Calculated properties

RhSbSe (space group P213) by DFT-r2SCAN -> density 8.36 g/cm³, energy above competing phases -126 meV/atom, cohesive energy 4.13 eV/atom; vs experiment: density 8.56 g/cm³ (pyrite type, 298 K, ordered, X-ray density)
SbSiTe3 (space group R-3) by DFT-r2SCAN -> density 5.18 g/cm³, energy above competing phases -19 meV/atom, cohesive energy 2.95 eV/atom
HoIr (space group Pm-3m) by revTPSS -> density 15.55 g/cm³, states at Fermi level 0.41 per eV per atom
HoCrO4Cl (space group C2/m) by r²SCAN+rVV10 -> density 4.83 g/cm³, energy above competing phases -39 meV/atom
CuHg2AlSe4 (space group I-42m) by r²SCAN+rVV10 -> density 6.73 g/cm³, energy above competing phases 21 meV/atom, cohesive energy 3.00 eV/atom
Ni3Sn-type ZrNi3 by DFT-r2SCAN -> density 8.66 g/cm³, energy above competing phases -31 meV/atom, cohesive energy 5.33 eV/atom, states at Fermi level 0.32 per eV per atom; vs experiment: density 8.3 g/cm³
Cs2Bi2O5 (space group Imma) by DFT-r2SCAN -> density 7.41 g/cm³, energy above competing phases 86 meV/atom, cohesive energy 3.49 eV/atom, states at Fermi level 0.10 per eV per atom
rock-salt TaC (space group Fm-3m) by DFT-r2SCAN -> density 14.43 g/cm³, energy above competing phases -30 meV/atom, cohesive energy 8.47 eV/atom, states at Fermi level 0.30 per eV per atom; vs experiment: density 14.5 g/cm³ (NaCl type, X-ray density), cohesive energy 8.46 eV per atom (NaCl type)
olivine-type CaFeSiO4 by r²SCAN+U -> density 3.57 g/cm³, energy above competing phases 4 meV/atom; vs experiment: density 3.564 g/cm³ (kirschsteinite, 298 K)
FeCo8 (space group I4/mmm) by DFT-r2SCAN -> density 8.94 g/cm³, cohesive energy 4.70 eV/atom, states at Fermi level 0.71 per eV per atom
Y2MnAl3 (space group R-3m) by DFT-r2SCAN -> density 4.32 g/cm³, energy above competing phases -26 meV/atom, cohesive energy 4.21 eV/atom, states at Fermi level 0.52 per eV per atom
Hg7Cd16RhSe16S8 (space group P1) by r²SCAN+rVV10 -> density 6.14 g/cm³, energy above competing phases 68 meV/atom, cohesive energy 2.62 eV/atom, states at Fermi level 0.00 per eV per atom
KPrSiSe4 (space group P21) by DFT-r2SCAN -> density 4.22 g/cm³, energy above competing phases -43 meV/atom; vs experiment: KPrSiSe4 (monoclinic): density 4.357 g/cm³ (single crystal, calculated from X-ray cell)
YNiGa3 (space group Pnma) by DFT-r2SCAN -> density 6.95 g/cm³, energy above competing phases 15 meV/atom, cohesive energy 4.08 eV/atom, states at Fermi level 0.34 per eV per atom
MnB4 (space group Pnnm) by DFT-r2SCAN -> density 4.53 g/cm³, energy above competing phases -34 meV/atom, cohesive energy 5.83 eV/atom, states at Fermi level 0.05 per eV per atom; vs experiment: MnB4 (monoclinic): density 4.45 g/cm³ (theoretical density from lattice)
HfV3O9 (space group Cc) by r²SCAN+U -> density 3.61 g/cm³, energy above competing phases 51 meV/atom
La2Ni4CuGe3 (space group P-4m2) by DFT-r2SCAN -> density 7.84 g/cm³, energy above competing phases 3 meV/atom, cohesive energy 4.79 eV/atom, states at Fermi level 0.67 per eV per atom
Li2TlBi (space group Fm-3m) by r²SCAN+rVV10 -> density 7.92 g/cm³, energy above competing phases 10 meV/atom, cohesive energy 2.45 eV/atom, states at Fermi level 0.00 per eV per atom
LaNi4Cu (space group Cmmm) by DFT-PBEsol -> density 8.71 g/cm³, states at Fermi level 0.80 per eV per atom
HeZr3Ni6Si6 (space group P-1), spin-unpolarized by DFT-r2SCAN -> density 6.29 g/cm³, cohesive energy 5.11 eV/atom, states at Fermi level 0.407 per eV per atom
FeCo10B3 (space group Fm-3m) by DFT-r2SCAN -> density 8.13 g/cm³, energy above competing phases 71 meV/atom, cohesive energy 5.12 eV/atom, states at Fermi level 0.95 per eV per atom
ScCu2Zn (space group P63/mmc) by DFT-r2SCAN -> density 6.55 g/cm³, energy above competing phases 6 meV/atom, cohesive energy 3.60 eV/atom, states at Fermi level 0.61 per eV per atom
Sr2PdO3 (space group Immm) by DFT-r2SCAN -> density 6.05 g/cm³, energy above competing phases -39 meV/atom, cohesive energy 4.98 eV/atom; vs experiment: density 6.06 g/cm³ (X-ray density, X-ray powder diffraction)
CdAlBiTe (space group R3m) by r²SCAN+rVV10 -> density 5.98 g/cm³, energy above competing phases 13 meV/atom, cohesive energy 2.77 eV/atom